First-principles data

SeTeZr, two-dimensional crystal / GGA-PBEsol / DOS within ~0.2 eV of EF: 0.224 states/eV per atom
PtCd4 (P4/nbm) / GGA-PBE (remark: doubtful) / DOS within ~0.2 eV of EF: 0.270 states/eV per atom
IrNiSi (F-43m) / r²SCAN / DOS within ~0.2 eV of EF: 0.787 states/eV per atom / mean carrier speed at the Fermi energy: 3.739 10⁵ m/s
intermetallic MnAl (#221) / optB86b-vdW / DOS within ~0.2 eV of EF: 1.030 states/eV per atom / mean carrier speed at the Fermi energy: 2.661 10⁵ m/s / DOS spin polarization near EF: -82.46 % / largest atomic spin magnetic moment: 1.840 μ_B; vs measured: MnAl (τ, P4/mmm): ordered moment 1.94 μB (for Mn)
Cu2AuAl (Fm-3m) / RPBE / DOS within ~0.2 eV of EF: 0.261 states/eV per atom / mean carrier speed at the Fermi energy: 12.36 10⁵ m/s
Rh / GGA-PBE / DOS within ~0.2 eV of EF: 1.355 states/eV per atom / mean carrier speed at the Fermi energy: 5.913 10⁵ m/s
InLiO (indium lithium oxide) (#123), +4.5% biaxial strain in the (110) plane / DFT-LDA / DOS within ~0.2 eV of EF: 0.175 states/eV per atom / mean carrier speed at the Fermi energy: 6.672 10⁵ m/s
HfNbSe2Te2 (#156) / PBE+D3(BJ) / DOS within ~0.2 eV of EF: 0.674 states/eV per atom
B3C5Cs (#38) / GGA-PBEsol / DOS within ~0.2 eV of EF: 0.183 states/eV per atom
ordered W0.5Mo0.5N (#156), -1.5% biaxial strain in the (10-10) plane, other dimensions held / GGA-PBEsol / DOS within ~0.2 eV of EF: 0.324 states/eV per atom / elastic strain energy: 14.27 meV per atom / mean in-plane stress σ∥ (positive = tensile): -15.61 GPa
AsCdClMn (#160), -1% biaxial strain in the (10-10) plane / GGA-PBE (remark: not the ground state) / DOS within ~0.2 eV of EF: 0.392 states/eV per atom / mean carrier speed at the Fermi energy: 2.737 10⁵ m/s / DOS spin polarization near EF: -45.34 % / largest atomic spin magnetic moment: 4.135 μ_B / elastic strain energy: 0.746 meV per atom / mean in-plane stress σ∥ (positive = tensile): -0.381 GPa
PdNi (P-3m1), -1% biaxial strain in the (0001) plane / r²SCAN / DOS within ~0.2 eV of EF: 1.611 states/eV per atom / mean carrier speed at the Fermi energy: 2.418 10⁵ m/s / DOS spin polarization near EF: -77.15 % / largest atomic spin magnetic moment: 0.892 μ_B